First-principles data

Q: What does HSE06 give for Ga2NP (space group P1, triclinic)?
A: The calculated energy band gap is 1.15 eV.

Task: estimate the HSE06+D3(BJ) result for a free-standing 2D crystal of ReWS3Se (space group Cm, monoclinic) (3 layers).
Answer: calculated energy band gap 0.00 eV

Task: estimate the r²SCAN result for the (11-20) surface of HfZrN2 (space group P-6m2) (7.9 Å film).
Answer: calculated energy band gap 0.00 eV

Task: estimate the rVV10 result for a sheet of Ta2ReS5Se (space group Cm) (1 layer).
Answer: calculated energy band gap 0.00 eV

Q: What does HSE06 give for the (110) surface of Zn2OSe (space group I-42d) (5.4 Å film)?
A: The calculated energy band gap is 2.60 eV.

Q: What does r²SCAN give for the (10-11) surface of Ti2V2W3 (space group R-3m) (3.7 Å film)?
A: The calculated energy band gap is 0.00 eV.

Q: What does optPBE-vdW give for the (11-20) surface of KOsF6 (space group R-3) (3.8 Å film)?
A: The calculated energy band gap is 1.26 eV.

Task: estimate the r²SCAN result for the (010) facet of Zn2Ag5Ba (space group Immm, orthorhombic) (11.4 Å film).
Answer: calculated energy band gap 0.00 eV

Q: What does HSE06 give for a (10-10)-oriented film of Mn3Zr3Ge2Si (about 11 Å thick (on the ordered crystal's own axes))?
A: The calculated energy band gap is 0.00 eV.

Task: estimate the LDA result for Nb2V3Ta9 (space group P1, triclinic).
Answer: calculated energy band gap 0.00 eV

Task: estimate the HSE06 result for the (010) surface of WPt2 (space group Immm) (7.9 Å film).
Answer: calculated energy band gap 0.00 eV

Q: What does r²SCAN give for Ga5Ti2 (space group P4/mbm, tetragonal)?
A: The calculated energy band gap is 0.00 eV.

Q: What does rev-vdW-DF2 give for AgBa2LiP2 (space group P-6m2, hexagonal)?
A: The calculated energy band gap is 0.52 eV.

Q: What does HSE03 give for Ga2FeY8 (space group C2/m, monoclinic)?
A: The calculated energy band gap is 0.00 eV.

Task: estimate the HSE12 result for a (010) film of NbPd2 (about 10 Å thick).
Answer: calculated energy band gap 0.00 eV

Task: estimate the HSE06 result for Al7Ag2La3 (space group R-3m, rhombohedral).
Answer: calculated energy band gap 0.00 eV